Computed values

## ordered In2.5Ga0.5N2As (space group No. 1)
PET-OMat-S (machine-learned potential) results
bulk modulus B_0: 89 GPa

## InMoHf2 (space group No. 123)
SCAN+rVV10 results
calculated bandgap: 0.0 eV

## NOClF4 (space group No. 108), under an applied pressure of 1.5 GPa
r2SCAN+D3(BJ) results
remark: without LO-TO splitting
highest Γ-point phonon frequency: 2289 cm^-1

## PdAg2Cu (space group No. 139)
DFT (PBEsol) results
bulk modulus B_0: 148 GPa

## ordered CoGeS0.5Te1.5 (space group No. 160), lattice parameters set to Sn2Ge2STe3 values
DFT (r2SCAN) results
lowest zone-center optical phonon frequency (negative if imaginary): -31.75 cm^-1

## HfTe2 (space group No. 186), under an applied pressure of 3 GPa
N12 results
electronic density of states near the Fermi level (within about 0.2 eV): 0.326 states/eV per atom

## RbKPdCl4 (space group Pmmm)
PET-MAD-S 1.6 (machine-learned potential) results
Voigt–Reuss–Hill shear modulus: 10.96 GPa
polycrystalline Young's modulus (Hill): 26.74 GPa
Γ-point frequency of the computational cell's topmost phonon branch: 312.4 cm^-1
Poisson's ratio (Hill): 0.220
longitudinal wave velocity of the polycrystalline aggregate: 3.263 km/s
polycrystalline transverse sound velocity: 1.955 km/s

## Hf2VCN2 (space group Imm2)
WC results
remark: not the ground state; doubtful: it includes the strain energy of another functional's geometry
formation energy per atom: -1.3 eV/atom

## ordered LiSe0.75S0.25 (space group No. 156), +5.4% [0001]/[11-20] shear strain
DFT (LDA) results
energy relative to the unstrained structure: 1.025 meV atom⁻¹
shear stress component: 0.303 GPa

## Cd3STe2 (space group No. 44), (001) plane strained biaxially by -2%
Stillinger-Weber (force field) results
energy relative to the unstrained structure: 5.457 meV atom⁻¹
average in-plane stress (tensile positive): -1.424 GPa

## Al2ScCNO (space group No. 166)
DFT (PBEsol) results
calculated smallest direct gap: 0.787 eV

## In2Pd3W (space group No. 123)
LAK results
electronic density of states near the Fermi level (within about 0.2 eV): 0.512 states/eV per atom

## BaPdO3 (space group P63mc)
DFT (PBEsol) results
c33: 198.6 GPa
c44: 11.81 GPa
Poisson's ratio (Hill): 0.324
longitudinal wave velocity of the polycrystalline aggregate: 4.057 km/s
polycrystalline transverse sound velocity: 2.072 km/s
θ_D^el: 281.6 K

## Pt6TaMg (space group No. 65)
DFT (LDA) results
electronic density of states near the Fermi level (within about 0.4 eV): 0.839 states/eV per atom

## ordered InTe0.5S0.5 (space group No. 160)
DFT (r2SCAN) results
electronic density of states near the Fermi level (within about 0.2 eV): 0.159 states/eV per atom
mean carrier speed at the Fermi energy: 6.048 10⁵ m/s

## NiCoPd2Ca2P4 (space group No. 21)
DFT (r2SCAN) results
average volume per atom: 15 Å³ per atom